Compound & Space group & Case & Functional & Remark & Result \\
\hline
the reaction SiH2OCH(CH2N(CH3)2)(CH3)* → dmap* + SiH2* on Ni-terminated δ-Ni2Si(100) (axes b < a < c) & - & dmap: 1-dimethylamino-2-propoxide & optB88-vdW//rev-vdW-DF2 & not checked against measurements & energy of reaction with all species adsorbed separately 0.53 eV \\
near-interface Si dangling bond with one Ge and two Si back-bonds under HfO2/SiO2 on Si-strained Si0.75Ge0.25(001) & - & 0.4 Å into the Si0.75Ge0.25 from interface 1, the upper (001) face of Si0.75Ge0.25 against SiO2, total charge +1, reaction: Si-H + H in a bond of the channel → bare Si + H2 & HSE06 & one path at one site in one model; this method missed its lab check & transition-state energy relative to an isolated neutral dangling bond, gas-phase H2 and a hole at the valence-band maximum of Si0.75Ge0.25 0.64 eV; final-state energy minus the summed energies of the lone neutral dangling bond, gas-phase H2 and a hole at the Si0.75Ge0.25 valence band edge 0.06 eV \\
reaction 1/2 [CoCl2]2(g) + Si3H8(g) → CoSi2(s) + SiCl2(g) + 4 H2(g) & - & - & RPBE//rev-vdW-DF2 & this method missed its lab check, putting depositions too far uphill & ΔE_rxn (electronic) -1.94 eV; reaction free energy at 200 °C with each gas at 1 bar -3.71 eV; reaction free energy at 300 °C with each gas at 1 bar -4.04 eV; reaction free energy at 400 °C with each gas at 1 bar -4.37 eV \\
the reaction Ni(iPr-dad)2* → Ni(iPr-dad)* + iPr-dad* on Al/Ni-terminated NiAl(110) & - & iPr-dad: 1,4-diisopropyl-1,4-diazabutadiene & harmonic transition-state theory on rev-vdW-DF2 & this method missed its lab check on barriers; DFT didn't follow the whole path & log10(k1/s⁻¹), forward step, T = 200 °C 5.3; log10(k1/s⁻¹), forward step, T = 300 °C 6.5; log10(k1/s⁻¹), forward step, T = 400 °C 7.4; log₁₀(k_−1/s⁻¹), reverse step, per site with θ = 1 for each reacting adsorbate, T = 300 °C -7.7; base-10 logarithm of the reactive sticking coefficient at 300 °C -2.2 \\
B-Ta2O5 & - & Cr in an interstitial position & DD-RSH-CAM & a lower state may be missing; less sure for a partly filled d or f shell; an unsure finite-size correction; a charge may not be stable; this method missed its lab check & (5+/4+) charge transition level above the VBM 0.95 eV; (5+/4+) charge transition level below the CBM 4.71 eV \\
pristine α-Al2O3(0001) & - & ordered monolayer of the amine C18H39N (R-NH2 → RNH2*, R = octadecyl), 2.56 molecules per nm², 1 per cell & BEEF-vdW on rev-vdW-DF2 geometries & this kind of calculation missed its lab check; such changes were mostly too negative & coating-induced vacuum level shift without band bending -1.73 eV \\
clean Mo(110) surface & - & reaction Mo(NtBu)2(NMe2)2 → Mo(NtBu)2(NMe2)* + NMe2* (Mo(NtBu)2(NMe2)2 = bis(tert-butylimido)bis(dimethylamido)molybdenum) at a full inhibitor layer of ethanol (bound by EtOH → C2H5O* + ½ H2; 5.9 per nm²), less one molecule per cell,, 1.54 nm² cell & rev-vdW-DF2//r2SCAN+rVV10 & not checked against measurements; a product has no bond to the surface, and might desorb; the inhibitors move aside, over an unknown barrier; the reference layer relaxed to a lower form & reaction energy before product desorption, relative to the separated reactants 0.33 eV \\
reaction of adsorbed EtCp with adsorbed O to form cyclo[C(CHCH3)CHCHCHCH]* and OH* on the Rh(211) surface & - & - & rev-vdW-DF2 & this method missed its lab check & ETS − EIS, with the reactants adsorbed separately as the initial state 1.08 eV \\
amorphous In-Zn oxide (In:Zn = 1:1) & - & In atom (bonded to 5 O; to 4 O without the defect; 3.97 Å from the defect) at an O vacancy holding one H (charge +1; as H on metal; the missing O was bonded to 2 In and 1 Zn; nearest metals In at 2.0 Å, Zn at 2.1 Å, In at 2.2 Å, In at 3.1 Å and Zn at 3.7 Å) & HSE06 on r2SCAN geometries & such values missed their lab check, which had only other elements; a learned potential made the glass & C_Q (e²qQ/h) of ¹¹⁵In -313 MHz \\
amorphous HfO2 with 6.7 OH per nm² & - & reaction PCl3 → PCl2* + Cl*, 1.19 nm² cell & HSE06-D3(BJ)//r2SCAN+rVV10 & not checked against measurements; one patch of a glass that a learned potential made; other bonds change too & reaction energy before product desorption, relative to the separated reactants -2.26 eV \\
HfF4 adsorption on Si(100)-2×1 with a single Cl on each atom of every dimer & - & coverage 0.85 per nm², intact & ωB97M-V//r2SCAN+rVV10 & not checked against measurements; at best metastable, as a reacted form is lower in r2SCAN+rVV10 & adsorption energy E_ads (negative = exothermic) -0.65 eV \\
amorphous ZrO2 & - & reaction Zr-O + H2 → Zr-H + H-O of one molecule with one Zr-O bond, mean over 3 typical bonds & r2SCAN on r2SCAN+rVV10 geometries & the same calculation in r2SCAN+rVV10 missed its lab check on reaction energies; a learned potential made the glass; the search is unsure in glasses with a metal; at some sites the attacked bond doesn't fully break & reaction energy ΔE referenced to the isolated molecule and the bare glass, negative if favorable 1.59 eV \\
solid Ta(C2H6Te)Cl5 (C2H6Te has SMILES C[Te]C) & - & molecular crystal, space group Cmc21, 2 formula units per primitive cell & rev-vdW-DF2 & this method missed its lab check on differences between like compounds; this functional's sublimation energies depend on the pseudopotentials & sublimation energy excluding zero-point and thermal contributions 108.2 kJ/mol; ΔH_sub(298 K) 103.3 kJ/mol; static sublimation energy without molecular relaxation 111.0 kJ/mol; molecular relaxation energy (gas-phase minimum minus isolated molecule at its crystal geometry) -2.8 kJ/mol \\
gaseous NCl3⁻ & - & doublet, much stretched, anion of: nitrogen trichloride & ωB97X-D3(BJ) & - & shortest N–Cl interatomic distance 1.717 angstrom \\
amorphous Si42C10O64 cell representing H-free SiOC with 9 at.% C & - & reaction Si-C + NH3 → Si-NH2 + H-C of one molecule with one Si-C bond, at one 1.94 Å bond picked for a low transition state, with the attacked Si bonded to 3 O and 1 C, and the leaving C to 4 Si at angles of 106°, 110° and 114° to the bond & r2SCAN+rVV10 & the glass is a bond-switching model & calculated zone-centre energy gap of the cell prior to the molecule's arrival 5.45 eV; calculated Γ–Γ gap of the periodic cell at the reactant-complex geometry 5.50 eV; calculated HOMO–LUMO gap of the transition-state cell at Γ 4.08 eV; calculated product-state energy gap of the cell at the Gamma point 5.14 eV \\
the reaction SiH2F2* → SiHF2* + H* on Ir(211) & - & - & harmonic transition-state theory on RPBE//rev-vdW-DF2 & it probably has a faster way to split; the saddle is mainly another motion than the bond's breaking & log₁₀(k_−1/s⁻¹), reverse step, per site with θ = 1 for each reacting adsorbate, T = 300 °C -1.9; base-10 logarithm of the reactive sticking coefficient at 300 °C -4.4 \\
α-cristobalite SiO2(101) with 4.9 single silanols per nm² & - & reaction O-SiHCl2* + H2O → O-SiHCl(OH)* + HCl (co-reactant's ligand exchange; following O-H* + SiHCl3 → O-SiHCl2* + HCl; the grafted Si is bonded to one O of the surface), 1.63 nm² cell & ωB97M-V//r2SCAN+rVV10 with a CCSD(T) cluster correction & r2SCAN+rVV10 missed its lab check on barriers; the saddle covers only part of the step & activation energy from the adsorbed state 0.50 eV; transition state energy with respect to the isolated reactants -0.09 eV; backward barrier from the adsorbed products 0.58 eV \\
adsorption structure of AsH3 on unterminated cubic TaN(100), distorted & - & coverage 0.65 per nm², intact & rev-vdW-DF2 & the same calculation in r2SCAN+rVV10 missed its lab check; the thin slab distorts; the surface is metastable, as it has a lower form; at best metastable, as a reacted form is lower in r2SCAN+rVV10 & adsorption energy E_ads (negative = exothermic) -0.73 eV \\
clean Ru(0001) surface & - & reaction Hf(MeCp)2Me(OMe) → C14H19HfO* + H* (by C-H scission; Hf(MeCp)2Me(OMe) = methoxo(methyl)bis(methylcyclopentadienyl)hafnium) at a full inhibitor layer of 3-hexyne (bound by hexyne → C6H9* + ½ H2; 3.2 per nm²), less one molecule per cell,, 1.57 nm² cell, gas at 10 Pa & transition-state theory on r2SCAN+rVV10 & not checked against measurements; assumes that the H is carried off; with estimated vibrations & log10 of net reaction events per site per second at 150 °C, disregarding competing reactions -5.1; log10 of net reaction events per site per second at 250 °C, disregarding competing reactions -5.0; log10 of net reaction events per site per second at 350 °C, disregarding competing reactions -4.8 \\
gas-phase reaction AsCl2(OH) → AsCl2 + OH & - & - & ωB97M(2)//PBE0-D3(BJ) & not checked against measurements & enthalpy of bond dissociation at 298 K 361.0 kJ/mol \\
HfN & Fm-3m, no. 225 & Mn at the N position & PBEsol on r2SCAN geometries & not checked against measurements & solution energy of Mn relative to bulk Mn and N2 7.60 eV \\
N2/C49-TiSi2(021) (Si-terminated, a < c < b) & - & - & rev-vdW-DF2 & - & d_min(N–Si), adsorbate N to surface Si 1.89 angstrom; d_min(N–Ti), adsorbate N to surface Ti 2.11 angstrom; N–N bond length in the adsorbate 1.44 angstrom \\
D022 VNi3 & - & r2SCAN structure & HSE06 & - & ρ₀λ product along a (constant mean free path approximation) 11.9 ×10⁻¹⁶ Ω m²; c-axis ρ₀λ figure of merit in the constant-mean-free-path approximation 13.6 ×10⁻¹⁶ Ω m²; resistivity × mean free path (constant MFP, based on direction-averaged conductivity) 12.5 ×10⁻¹⁶ Ω m² \\
low-density amorphous structure of InGaZnO4 at 5.53 grams per cubic centimetre & - & Zn atom (bonded to 5 O; to 4 O without the defect; 2.90 Å from the defect) at interstitial H (charge +1; as a hydroxyl; nearest metals Zn at 2.3 Å, Ga at 2.4 Å, Zn at 2.8 Å, Zn at 2.9 Å and Zn at 3.1 Å) & r2SCAN & such values missed their lab check; a learned potential made the glass & nuclear quadrupole coupling constant C_Q of ⁶⁷Zn 19.8 MHz; asymmetry parameter η of the electric field gradient tensor 0.46 \\